Formula, Symmetry, Case, Method, Remark, Result
O⁻ + OsF2⁺ ion-pair channel of gas-phase OsOF2 under electron impact, -, -, B2GP-PLYP-D3(BJ)//ωB97X-D3(BJ), not checked against measurements, "E_th (thermochemical, 0 K) 14.39 eV"
gas-phase reaction In(vinyl)3 → InH(vinyl)2 + C2H2, -, -, ωB97M(2)//PBE0-D3(BJ), not checked against measurements, ΔrH(298 K) 153.1 kJ mol⁻¹
diffusion of the Ni vacancy along the coincidence interface of NiAl(110) with Ru(0001), -, "matched at 8:15 surface cells, rotated by 30°, Ru strained by -0.2% and -2.2%", RPBE, the same calculation in r2SCAN missed its lab check; an idealized interface, ΔE_m ([001]) 1.72 eV
bare hexagonal La2O3(0001) surface, -, "N atom (in C2H6N; bonded to 2 C, and to 2 La of the surface) of the adsorbed product of the step Hf(NMe2)4 → Hf(NMe2)3* + NMe2*, coverage 0.83 per nm²", r2SCAN on r2SCAN+rVV10 geometries, "the product may have lower forms; a little less sure, as it converged slowly", "net Bader charge of the core-ionized nitrogen atom, core-hole charge included -1.21 e; change in adsorbate Bader electron population from the ground state to the core-hole state (overestimates electron transfer) 0.19"
CCHCHO* → CCHCO* + H* on Co(0001), -, -, harmonic transition-state theory on rev-vdW-DF2, this method missed its lab check on barriers, "log10 of the forward rate constant in s⁻¹ at 200 °C 9.0; log10 of the forward rate constant in s⁻¹ at 300 °C 9.7; log10 of the forward rate constant in s⁻¹ at 400 °C 10.1; common logarithm of the rate constant of the back reaction in s⁻¹ per site, at 300 °C and unit coverages 8.9"
bare Cu2O(111), -, "ordered monolayer of the sulfonic acid C4H10O3S (R-SO3H → RSO3* + H*, R = butyl, H* on a surface anion), 4.84 molecules per nm², 3 per cell", rev-vdW-DF2, "a non-stoichiometric surface may be more stable; not every molecule is bonded to the surface; protons moved, so the layer isn't quite the equation's product; includes a rearrangement of the surface", n(gauche) for the tail bonds 0 per cell; average number of molecule–surface bonds 0.67 per molecule; average distance from the adsorbate's O to the surface Cu atoms it is bonded to 1.90 angstrom
amorphous In-Ga-Zn oxide (In:Ga:Zn = 2:1:2), -, "O atom (bonded to 3 In; 3.73 Å from the defect) at interstitial H (charge -1; as a hydroxyl; nearest metals In at 2.6 Å, In at 2.6 Å, Zn at 2.7 Å, Zn at 2.8 Å and Zn at 3.0 Å)", HSE06 on r2SCAN geometries, "such values missed their lab check; a learned potential made the glass; it may ionize in a larger cell; metals trap two of the electrons, and in HSE06 such forms are almost never as stable as charge +1; includes a lasting rearrangement of the glass", ¹⁷O quadrupolar coupling constant C_Q 6.39 MHz
"Al–Ti co-doped polar o-phase Hf0.5Zr0.5O2 (Pca2_1) with Al on 12.5% and Ti on 6.25% of cation sites, compensated by vacancies on 3.12% of O sites", -, "stress-free, one quasi-random Hf13Zr13Al4Ti2O62 cell, single domain, axis 1 the long one and 3 along the polarization as counted from fluorite", PBEsol, not checked against measurements; a more distorted form of the stress-free polar phase is lower, piezoelectric tensor component e33 -2.08 C/m²; piezoelectric tensor component e31 -1.93 C/m²; piezoelectric tensor component e32 -1.08 C/m²; piezoelectric tensor component e15 -0.42 C/m²; piezoelectric tensor component e24 0.35 C/m²
SiI3CH2CHCH2* on Si-terminated PtSi(011) (setting with b < a < c), -, -, rev-vdW-DF2, -, "shortest interfacial C–Si bond, adsorbate C to surface Si 1.94 angstrom; shortest interfacial I–Pt bond, adsorbate I to surface Pt 3.21 angstrom; max. C-C bond length (adsorbate) 1.57 angstrom; C-Si bond length of the adsorbed species 1.87 angstrom; longest silicon-iodine bond length in the adsorbate 2.49 angstrom"
SiH3OC(CH3)(CHC(CH3)(O))/Rh(111), -, -, rev-vdW-DF2, "this method missed its lab check; a lower, chelated state may have been missed; some starts fell apart, so it may be short-lived", "adsorption energy ΔE_ads (exothermic negative) -1.84 eV; formation energy ΔE_f with respect to gaseous CH4, H2O, SiH4 and H2 3.31 eV"
amorphous Ga2O3, -, "Ga atom (bonded to 4 O at 1.84 to 1.90 Å) (the lower in coupling of 2 such), defect-free, quenched sample 4", r2SCAN, such values missed their lab check; a learned potential made the glass, C_Q(⁷¹Ga) 12.4 MHz; EFG asymmetry parameter η 0.51
cobalt aluminide (CoAl), Pm-3m, "unsupported 1.2-nm-thick nanosheet with (110) faces, made, 6 atomic layers, with 8.9 Cl atoms/nm² adsorbed in an ordered layer on the top face", RPBE on rescaled PBEsol geometries, this method missed its lab check on elements' work functions, average work function of the top and bottom surfaces 4.84 eV
low-density amorphous InGaZnO4 (4.75 g/cm³), -, "11 non-hydroxyl O atoms (those within 4 Å of the defect) at interstitial H (charge +1; as a hydroxyl; nearest metals Ga at 2.4 Å, In at 2.6 Å, Zn at 2.8 Å, Ga at 3.2 Å and Zn at 3.3 Å)", r2SCAN, "not checked against measurements; a learned potential made the glass; without the cell's charged background, about 0.2 eV higher per unit of positive charge", initial-state contribution to the mean oxygen 1s binding-energy shift from the same atoms in the absence of the defect 0.26 eV
aqueous-phase [Hf(C6H4O2)(OH)2(H2O)2], -, "distorted octahedral, singlet, ligand bound by 2 phenolic O; ligand, in any protonation state: catecholate", B3LYP-D4/C-PCM with no outer waters, -, highest normal-mode frequency (harmonic) 3855 1/cm
bare Ta(110), -, "ordered monolayer of the thiol C2H6S (R-SH → RS* + ½ H2, R = ethyl), 5.21 molecules per nm², 2 per cell", optB88-vdW on rev-vdW-DF2 geometries, this kind of calculation missed its lab check; such changes were mostly too negative; noisy by about 0.05 eV, change in work function after coating (Δφ) -2.44 eV
WO3, P21/c, "Zr on W's site, with the pure elements as reservoirs", rev-vdW-DF2 with HSE06 band edges, not checked against measurements, defect formation energy at mid-gap -0.09 eV; thermodynamically stable charge state at E_F = E_VBM + E_g/2 -2 e
Mo(NH2)Br(ad) → Mo(HBr)(NH)(ad) step on the Mo/N termination of β-Mo2N(001), -, -, harmonic transition-state theory on RPBE//rev-vdW-DF2, "the program warned about an electronic state; only an estimate, as no saddle converged", log10 of the forward rate constant in s⁻¹ at 200 °C -11.7; log10 of the forward rate constant in s⁻¹ at 300 °C -7.2; log10 of the forward rate constant in s⁻¹ at 400 °C -3.9
gaseous BF(NH2)2, -, name: diaminofluoroborane, PBE0-D3(BJ)//ωB97X-D3(BJ), not checked against measurements, adiabatic ionization potential 9.42 eV
bare RuAl(110), -, "C atom (bonded to 3 H and N; one of 2 alike) of intact adsorbed SiH3(NMe2), coverage 1.00 per nm²", r2SCAN ΔSCF on r2SCAN+rVV10 geometries, "its lab check passed, but had no case like this; at best metastable, as a reacted form is lower", carbon 1s electron binding energy below the Fermi level after calibration against a single experimental peak 285.80 eV
gas-phase reaction SiMe3Cl → SiMe3 + Cl, -, -, PBE0-D3(BJ), -, initial-state Si-Cl bond length for the ligand that is lost 2.082 angstrom; total Wiberg-Mayer bond index to the leaving ligand 0.85; relaxed stretching force constant of the bond being broken 248 N/m; net charge on the dissociating ligand in the undissociated reactant from Bader analysis -0.79 e; vertical electronic dissociation energy (unrelaxed fragments) 490 kJ mol⁻¹
"WO2Cl2 + SiH2 → WO2(SiH2Cl)Cl (insertion, gas phase)", -, -, ωB97M-V//ωB97X-D3(BJ), this method missed its lab check on transition metals' reaction enthalpies, reaction enthalpy ΔH_r (298 K) -194.1 kJ mol⁻¹; reaction free energy ΔG at 100 °C and 1 bar -141.0 kJ mol⁻¹; reaction free energy ΔG at 200 °C and 1 bar -125.8 kJ mol⁻¹; reaction free energy ΔG at 300 °C and 1 bar -110.6 kJ mol⁻¹; reaction free energy ΔG at 400 °C and 1 bar -95.5 kJ mol⁻¹
adsorbed B2H6 on a fluorinated wz-ZnO (10-10) surface carrying 11.9 F atoms per nm², -, "coverage 0.75 per nm², intact", r2SCAN+rVV10, "the surface is metastable, as it has a lower form; at best metastable, as a reacted form is lower in r2SCAN+rVV10", closest bonding distance of adsorbate H to surface Zn 2.21 angstrom; largest adsorption-induced change in B-H bond length 0.018 angstrom
a-Al2O3, -, "one N2 molecule, at one cell's lowest site, centred 2.38 Å from the nearest atom of the undisturbed glass, closest contact N to Al 2.24 Å, at rest", r2SCAN+rVV10, "a learned potential made the glass; for the intact gas, which may also react with the glass", net Bader charge on the molecule -0.13 e; length of the intramolecular bond (r_intra) 1.112 angstrom; largest shift in position of a host atom 0.22 angstrom; energy cost of deforming the glass 0.25 eV
zinc-blende SiGe, F-43m, "interstitial B, an ordered alloy, charge 0, spin 1/2, about Cs symmetry, nucleus: Si with 1 B at 1.95 Å and 3 Ge at 2.38 to 2.45 Å, 3.31 Å from the atom with the most spin", r2SCAN on HSE06 geometries, this charge is never the stable one, site spin magnetisation (Voronoi-cell integration) 0.022 electrons
elementary step Al(CH3)2ClI* → Al(CH3)2Cl* + I* on the Al-terminated (001) surface of θ-phase CuAl2 at a preadsorbed Cl coverage of 8.2 nm⁻², -, 1.46 nm² cell, harmonic transition-state theory on rev-vdW-DF2, "this method missed its lab check on clean surfaces' barriers; the surface itself rearranges; the layer rearranges into a higher form than its reference, and a lower one may exist; only an estimate, as no saddle converged", "log10 of the forward rate constant in s⁻¹ at 200 °C 9.5; log10 of the forward rate constant in s⁻¹ at 300 °C 10.2; log10 of the forward rate constant in s⁻¹ at 400 °C 10.7; common logarithm of the rate constant of the back reaction in s⁻¹ per site, at 300 °C and unit coverages 9.5"
Au on Ta's site in amorphous Ta2N, -, mean over sites, r2SCAN, not checked against measurements; a learned potential made the glass, energy of substitution with Au and Ta chemical potentials taken from the bulk elements 2.21 eV
N-decorated O vacancy near the interface of amorphous SiO2 on amorphous InGaZnO4, -, 0.7 Å into the amorphous InGaZnO4 from interface 2, r2SCAN, one site in one model; a metastable level in HSE06; the glass itself may hold the carrier; the same calculation in HSE06 missed its lab check, "E_t − E_v (+1/0), a-InGaZnO4 0.94 eV; E_t − E_v (0/-1), a-InGaZnO4 1.04 eV"
gas-phase reaction AlH(CH3)I → AlH(CH3) + I, -, -, PBE0-D3(BJ), not checked against measurements, "heat of reaction, ΔH, at 298 K 349.7 kJ mol⁻¹; ΔS at 298 K and 1 bar 116 J/(mol K)"
boron–iodine neutral-atom pair in isolation, -, "lowest electronic state found, spin-unrestricted", scalar-relativistic r2SCAN, the basis may hold a barely bound electron too tightly, 2M_S at R = 0.15 Å 2
(114) symmetric tilt boundary about the [1-10] axis in β-phase Sn, -, -, PBEsol, not checked against measurements; a lower structure may exist; may depend on the cell's size, work of separation per unit area 0.91 J/m2
single Fe atom on freestanding monolayer 1H-TaS2 with an O_S substitutional defect in the upper face, -, -, r2SCAN+rVV10 on rev-vdW-DF2 geometries, "this method missed its lab check; the path crosses beside the opening; noisy, as this method makes the sheet falsely magnetic", "energy of the transition state for crossing the sheet, with the free atom as zero -1.40 eV; energy difference between the penetration transition state and an adatom on the pristine sheet, positive if the transition state is higher 2.56 eV"
zinc selenide (ZnSe), -, Cl_{i}, HSE06, a lower state may be missing; the host's gap may be too narrow; this method missed its lab check, transition level (+1/-1) above E_v 1.33 eV; transition level (+1/-1) below E_c 1.09 eV